Computed values

Ni₁₁CoFe₄ (C2/m, #12), neutral Ni vacancy defect (Vac_Ni) (site 2 of 5), cell size N_atoms = 48 by GAM => N(E) within ~0.4 eV of E_F 0.758 states/eV per atom, spin polarization near the Fermi level -63.35 %, total magnetic moment per cell 62.08 Bohr magnetons, maximum local spin moment 3.072 Bohr magnetons
Mn₄TaHf₃ (P4/mmm, #123), substitutional Nb on the Ta site (Nb_Ta), substitution level 1/4 by SevenNet-0 (machine-learned potential) => ΔE_sub 0.2 eV
SnAg₂BeSe₄ (I4̄, #82) by r2SCAN => V/N 25 Å^3/atom
VNi2Ge (P21/m) by PBEsol => N(E) within ~0.2 eV of E_F 0.793 states/eV per atom, modulus of rigidity (Hill average) 42.19 GPa, Hill-averaged Young's modulus 118.2 GPa, Hill-averaged Poisson ratio 0.401, polycrystalline longitudinal sound velocity 5.512 km s⁻¹, transverse acoustic velocity v_T in polycrystalline form 2.239 km s⁻¹
Ga₈PtY₂ (P4/mmm, #123), neutral Ga vacancy defect (Vac_Ga) (site 2 of 3), cell size N_atoms = 33 by r2SCAN => average outward relaxation of the first-neighbor shell around the defect -0.037 angstrom, maximum atomic displacement in the host lattice 0.109 angstrom
BaPd2Bi3 (R-3m), neutral N interstitial, 24-atom cell by HSE06 => N(E) within ~0.4 eV of E_F 0.339 states/eV per atom
(112̄0)-oriented Nb₂Ti₂C₃N surface (R3̄m, #166), d_slab = 6.2 Å by HSE06 (remark: doubtful: it includes the strain energy of another functional's geometry) => E_surf 3.4 J/m^2
(0001)-oriented Pd₃IrAs₈ surface (R3̄, #148), d_slab = 6.9 Å by r2SCAN+SOC (remark: doubtful: it includes the strain energy of another functional's geometry) => E_surf 1.4 J/m^2
MgSiO₃ (Imm2, #44), neutral O vacancy defect (Vac_O) (site 4 of 4), pure-element reservoirs, 30-atom supercell by MACE-MPA-0 (machine-learned potential) => defect formation energy 6.9 eV
Pt₇Ru₅ (Cm, #8), neutral interstitial C atom (Cᵢ), Pt-rich limit, 36-atom supercell by MACE-MPA-0 (machine-learned potential) => defect formation energy 1.2 eV
SnAuBa, (100)-oriented film, thickness ≈ 10 Å, indices referred to the ordered cell, Ge substituted for the outermost Sn by PBEsol => N(E) within ~0.2 eV of E_F 0.474 states/eV per atom
CuIrGeS4 (Imma), neutral Ir-on-Ge antisite, 28-atom cell, from the pure elements by SOGGA11 (remark: doubtful) => defect formation energy 0.4 eV
FeIr2Rh (Pmm2) by rev-vdW-DF2 (remark: not the ground state) => N(E) within ~0.2 eV of E_F 1.182 states/eV per atom, average electron speed at the Fermi level 3.391 10⁵ m/s, spin polarization near the Fermi level -9.36 %, maximum local spin moment 2.217 Bohr magnetons
(112̄0)-oriented ordered YTe₀.₅S₀.₅ surface (R3m, #160), d_slab = 9.9 Å by BLYP => work function φ 3.0 eV
(110)-oriented MoW₂Ta surface (Fm3̄m, #225), d_slab = 6.7 Å by AM05 => work function φ 4.4 eV
(100)-oriented alpha-V₂O₅ surface, d_slab = 3.5 Å by LDA => ionisation energy 8.0 eV